Calculated properties

MoSi2 (I4/mmm), C11b structure, under a constant hydrostatic pressure of 4 GPa, in shear on (110) along [1-11], other stresses relaxed, stress and strain counted from the hydrostatic state
functional: r²SCAN
Cauchy shear stress τ under 21% shear deformation: 31.6 GPa
Cauchy shear stress τ under 24.5% shear deformation: 32.8 GPa
Cauchy shear stress τ under 28% shear deformation: 32.5 GPa
Cauchy shear stress τ under 31.5% shear deformation: 30.2 GPa

B1 MgO with 6 substitutional Be on the Mg sublattice per 16-formula-unit supercell, P1, one SQS, σij = 0, pseudocubic frame with a ≤ b ≤ c
functional: PBEsol
remark: the same calculation in PBEsol on the r2SCAN+rVV10 structure missed its lab check; the rock-salt cell is probably only metastable; the rock-salt cell is far from its ideal form
clamped-ion permittivity ε∞,a: 3.09
relative permittivity at optical frequencies for E ∥ b: 3.11
optical dielectric constant along the c axis: 3.08

wurtzite AlN (P63mc), vacancy of Al next to interstitial H, charge -2, Cs symmetry, local vibrational mode: the highest of 3, mainly a stretch of N-H
functional: HSE06 at r²SCAN's lattice
harmonic wavenumber: 3273 cm-1

non-crystalline In–Ga–Zn oxide with [In]:[Ga]:[Zn] = 1:1:2, O atom (bonded to 1 In and 2 Ga at 1.86 to 2.10 Å), undefected host, quenched structure no. 6
functional: r²SCAN
remark: such values missed their lab check; a learned potential made the glass
C_Q(¹⁷O): 5.96 MHz
EFG tensor asymmetry: 0.32

transition state of the gas-phase reaction HCl + Si(NH2)3 → H + SiCl(NH2)3, doublet path; second reactant: a molecular model of a K centre, which is a threefold Si with an unpaired electron; surface modeled: silicon nitride
functional: ωB97X-D3(BJ)
imaginary frequency magnitude: 365 cm-1
length of the additional H-Si bond between the two reactants: 3.92 angstrom
Mayer bond index of the additional H–Si bond joining the two reactants: 0.15
Hirshfeld charge of the first reactant fragment: -0.12 e
α minus β electron population on the first reactant's atoms: 0.48

non-crystalline In–Ga–Zn oxide with [In]:[Ga]:[Zn] = 4:1:1, O atom (bonded to 3 In and 1 Zn; 3.38 Å from the defect) at an O vacancy holding two H (charge 0; as two H on metals; the missing O was bonded to 4 In; nearest metals In at 2.2 Å, In at 2.2 Å, In at 2.2 Å, In at 2.3 Å and In at 3.7 Å)
functional: LAK on r²SCAN geometries
remark: such values missed their lab check; a learned potential made the glass; includes a lasting rearrangement of the glass
C_Q(¹⁷O): 2.43 MHz

HfO2 (P21/c), baddeleyite structure, axes a < b < c, β = 100°, in tension along [101], other stresses relaxed
functional: r²SCAN
remark: this method missed its lab check
tensile σ_ideal (first true-stress peak): 9.50 GPa
ideal strength to Young's modulus ratio: 0.035

Cl₂ on the bare TiN(100) surface, coverage 0.86 per nm², reacted: split into 2 × Cl (on Ti), 1 Cl-Cl bond opened
functional: RPBE
remark: the same calculation in r2SCAN+rVV10 missed its lab check
reactive adsorption energy E_ads vs. gas-phase adsorbate (more negative = stronger binding): -4.43 eV

Sr-doped m-HfO₂ (P21/c), 6.25 cat% Sr, with 3.12% compensating O vacancies, in-plane lattice fixed to the polar phase's (111) plane at +2% biaxial strain, most stable orientation of this phase, one Hf₃₀Sr₂O₆₂ special quasirandom structure
functional: r²SCAN+rVV10
volume per cation: 33.91 Å3
half the trace of the in-plane stress tensor (tensile positive): -2.5 GPa

hydroxylated (001) surface of anatase TiO₂, bearing 4.7 terminal OH groups per square nanometre, reaction O-H* + InMe3 → O-InMe2* + CH4 (first ligand exchange), A = 1.28 nm² per surface cell
functional: r²SCAN+rVV10
ΔZPE‡ (transition state minus adsorbed state): -0.09 eV
change in the transition-state energy on including ZPE, versus separated reactants: -0.04 eV
change in zero-point energy on adsorption, before reaction: 0.06 eV

initially bare α-Al2O3(0001), after replacing 7.3 O per nm² by 2 Cl each, 1.37 nm² cell
functional: r²SCAN+rVV10
remark: a rebuilt layer, which a real surface needn't reach; from a provisional projection
ICOHP_avg,before of retained Al–O back bonds for surface Al that ends up bonded to 1 added Cl: -4.72 eV
back-bond strength as mean ICOHP after modification, intact Al–O bonds of surface Al bonded to 1 added Cl: -4.91 eV

CH₃O adlayer on Si-terminated NbSi₂(101̄2), in-plane cell area 1.53 nm²
functional: r²SCAN+rVV10//rev-vdW-DF2
remark: not checked against measurements; the surface itself rearranges
average formation energy ΔE_form per adsorbed species at 7.8 adsorbates/nm², with gaseous CH₄, H₂O and H₂ as references: -0.04 eV
average formation energy ΔE_form per adsorbed species at 8.5 adsorbates/nm², with gaseous CH₄, H₂O and H₂ as references: 0.04 eV
average formation energy ΔE_form per adsorbed species at 9.1 adsorbates/nm², with gaseous CH₄, H₂O and H₂ as references: 0.12 eV
average formation energy ΔE_form per adsorbed species at 11.7 adsorbates/nm², with gaseous CH₄, H₂O and H₂ as references: 0.47 eV

zinc-blende AsGa (#216), N replacing As complexed with an As-site vacancy, lowest-energy structure on the migration pathway
functional: DD-r²SCAN
remark: a rival form or path lies close; the same calculation in r2SCAN missed its lab check
relaxation volume at charge +1, Fermi level at the top of the valence band: -35.2 Å3
relaxation volume for q = +1, EF at the CBM: -17.0 Å3

InGaZnO₄ in the amorphous state, O atom (bonded to 1 In, 1 Ga and 2 Zn; 2.69 Å from the defect) at an O vacancy holding one H (charge -1; as H on metal; the missing O was bonded to 1 In and 2 Ga; nearest metals Ga at 1.5 Å, Zn at 1.6 Å, Zn at 2.3 Å, Ga at 2.5 Å and Ga at 3.0 Å)
functional: HSE06 on r²SCAN geometries
remark: such values missed their lab check; a learned potential made the glass; metals trap two of the electrons, and in HSE06 such forms are almost never as stable as charge +1
C_Q(¹⁷O): -2.41 MHz

amorphous In-Ga-Zn oxide (In:Ga:Zn = 1:3:6), O atom (neighbours Ga at 1.84 Å (which has 3 O), Ga at 1.85 Å (4 O), Zn at 1.96 Å (4 O); 3.06 Å from the defect) at an O vacancy (charge +1; the missing O was bonded to 2 Ga and 2 Zn; nearest metals Ga at 1.9 Å, Zn at 2.4 Å, Zn at 2.4 Å, Ga at 2.7 Å and Ga at 3.5 Å)
functional: r²SCAN
remark: not checked against measurements; a learned potential made the glass; this form is never the stable one in HSE06
one-third of the trace of the ¹⁷O hyperfine tensor: -40.0 MHz
smallest-magnitude principal component of the oxygen-17 hyperfine interaction: -25.9 MHz
intermediate-magnitude principal value of the ¹⁷O hyperfine tensor: -26.1 MHz
largest-magnitude principal value of the ¹⁷O hyperfine tensor: -68.0 MHz

the reaction CH3NCCH2* → CH3N* + CH2C* on Al/Ni-terminated NiAl(110)
functional: RPBE//rev-vdW-DF2
remark: not checked against measurements
reaction energy with each species adsorbed separately: -0.03 eV

the reaction Rh(cod)(Cp)* + O* → Rh(cyclo[CCHCHCHCH])(cod)* + OH* on Rh(211), cod: 1,5-cyclooctadiene
functional: optB88-vdW//rev-vdW-DF2
remark: this method puts whole depositions too far uphill
reaction energy with each species adsorbed separately: -1.20 eV

Si–O bond cleavage in Si(OH)₂F-OSiH₃ (a cluster model of SiO₂) by H₃PO₄ together with H₃O⁺ in aqueous solution, extra explicit H2O: 3, etchant: 1 mol/L, preassociated, mechanism: associative
functional: LC-ωPBE-D3(BJ)/SMD//B3LYP-D4
remark: this method missed its lab check; in ωB97M-V/SMD it lies below a neighboring minimum, so is no barrier from that side
free energy of the second transition state (2 hydrogen transfers) with respect to the isolated reactants at 25 °C: 51.1 kJ/mol
ΔG(TS3, Si–O cleavage) vs. separated reactants at 25 °C: 59.4 kJ/mol

Si₂₇C₁₈O₄₅H₅₄ supercell representing low-k OSG (SiCOH) with 2 terminal methyls per 3 Si, reaction Si-O + HBr → Si-Br + H-O of one molecule with one Si-O bond, a single 1.65 Å bond, picked for its low TS energy, between the attacked Si (bound to 3 O, 1 C) and the leaving O (bound to 2 Si, bond angle 127°)
functional: rev-vdW-DF2 on r²SCAN+rVV10 geometries
remark: barely checked against measurements; the glass is a bond-switching model; probably about 0.2 eV too low, to judge by coupled cluster on molecules
TS energy (relative to the isolated molecule and bare glass): 0.72 eV
barrier height from the molecule's lowest-energy configuration adjacent to the bond: 0.78 eV

orthorhombic SiTi (#62), atomic site-swapping disorder, long-range order parameter S = 0.90, with 1 fully ordered and 0 fully disordered, static lattice, directionally averaged
functional: LDA + Kubo-Greenwood on PBEsol geometries
remark: not checked against measurements; may be somewhat high, as the method gives the perfect crystal a resistivity too; the host has few or slow carriers, so it may be off severalfold; run without spin, though such a defect may be magnetic
residual resistivity ρ0: 168 uOhm cm

wurtzite-structure Al₀.₇₅Sc₀.₂₅N with 18.8% cation-site occupancy by zirconium and 6.25% charge-compensating metal-site vacancies, zero stress, one Al₂₄Sc₁₂Zr₉N₄₈ special quasirandom structure (SQS)
functional: r²SCAN+rVV10
remark: not checked against measurements
cell length a: 3.424 angstrom
c-axis length: 4.675 angstrom

reaction of adsorbed Al(CH₃)₂ with adsorbed MoOCl₃ to form adsorbed Al(CH₃)₂Cl and MoOCl₂ on Mo(110)
functional: rev-vdW-DF2
remark: this method puts whole depositions too far uphill
reaction energy with each species adsorbed separately: 0.07 eV

reaction Hf(N(CH3)2)(NH3)* → Hf(HN(CH3)2)(NH2)* on Hf/N-terminated HfN(100)
functional: harmonic transition-state theory on r²SCAN+rVV10//rev-vdW-DF2
remark: the same calculation in rev-vdW-DF2 missed its lab check on barriers; the program warned about an electronic state; further bonds break past the saddle
base-10 logarithm of the forward reaction rate constant in s⁻¹ at 200 °C: 2.6
base-10 logarithm of the forward reaction rate constant in s⁻¹ at 300 °C: 4.2
base-10 logarithm of the forward reaction rate constant in s⁻¹ at 400 °C: 5.4
log₁₀ of the backward rate constant kb (s⁻¹) at 300 °C: 3.9

anatase TiO2 with 1 In for Ti and 1 Cl for O in 8 formula units, lowest arrangement found, stress-free, space group P1, the ideal anatase cell's axes a ≤ b
functional: r²SCAN+rVV10
remark: not checked against measurements; functionals give different forms of the anatase cell
a-axis length: 3.734 angstrom
cell parameter along the b axis: 4.337 angstrom
cell length c: 9.341 angstrom
formula unit volume Vfu: 37.81 Å3
maximum lattice angle deviation from 90°: 1.3 degrees

near-interface oxygen vacancy in a-HfO₂/a-In₃GaZn₂O₈, 2.9 Å into the amorphous In3GaZn2O8 from interface 1, total charge 0, reaction: the O vacancy + H2 → 2 H on its cations
functional: r²SCAN + harmonic transition-state theory
remark: one path at one site in one model; the reactants have a lower arrangement; only H's modes are counted; no tunnelling; not checked against measurements
deuterium kinetic isotope effect (kH/kD) on the forward rate constant at 125 °C: 4.2
deuterium kinetic isotope effect (kH/kD) on the forward rate constant at 400 °C: 2.7

In in place of one Co atom 4.3 Å below the Co/Si-terminated CoSi(100) surface
functional: RPBE on rescaled rev-vdW-DF2 geometries
remark: the same calculation in rev-vdW-DF2 missed its lab check on pure metals; the clean slab may be magnetic
In_Co defect formation energy with chemical potentials from gas-phase InH₃ minus 3/2 H₂ for In and the ferromagnetic elemental solid for Co: 2.58 eV

tetragonal ZrO₂ (P42/nmc), pinned to the (011) surface mesh of the polar phase at +3% biaxial strain, own lowest-energy film orientation
functional: PBEsol
remark: not checked against measurements; the tetragonal cell is distorted, and is tetragonal only on average
pseudocubic short-axis length: 5.068 angstrom
second-longest pseudocubic lattice parameter: 5.068 angstrom
largest pseudocubic lattice parameter: 5.415 angstrom

P42/nmc tetragonal Hf₀.₅Zr₀.₅O₂ containing 6.25% germanium on the metal sites, in-plane lattice fixed to the polar phase's (111) plane at +2% biaxial strain, most stable orientation of this phase, one Hf₁₅Zr₁₅Ge₂O₆₄ special quasirandom structure
functional: r²SCAN
remark: the same calculation in r2SCAN+rVV10 missed its lab check; the tetragonal cell is distorted, and is tetragonal only on average
mean static relative permittivity at constant strain: 31.8
zero-frequency out-of-plane permittivity, strain-clamped, with the fourfold axis roughly 55° from the film normal: 28.5
lowest principal static dielectric constant at constant strain: 19.8
intermediate principal value of the clamped static dielectric tensor: 32.4
largest principal static εr at constant strain: 43.2

gas-phase reaction Al(CH3CH(CH2)CH3)2Cp → AlCp + CH3CH(CH3)CH2CH2CH(CH3)CH3
functional: RPBE//PBE0-D3(BJ)
remark: not checked against measurements
enthalpy change for the reaction at 298 K: -9.1 kJ/mol

4H-CSi, Ni interstitial
functional: r²SCAN with HSE06 band edges
remark: a lower state may be missing; a further charge may be stable; a charge may not be stable
highest stable charge state: 2 e

gas-phase dissociation GaMeCl → GaCl + CH3
functional: ωB97M-V//ωB97X-D3(BJ)
remark: not checked against measurements
bond strength (BDE, 0 K): 0.81 eV

amorphous In-Zn oxide (In:Zn = 1:3), Zn atom (bonded to 4 O; 3.45 Å from the defect) at an O vacancy holding one H (charge +1; as H on metal; the missing O was bonded to 2 In and 2 Zn; nearest metals In at 2.1 Å, Zn at 2.2 Å, In at 2.5 Å, Zn at 2.7 Å and Zn at 2.7 Å)
functional: LAK on r²SCAN geometries
remark: such values missed their lab check; a learned potential made the glass
nuclear quadrupole coupling constant C_Q of ⁶⁷Zn: -4.4 MHz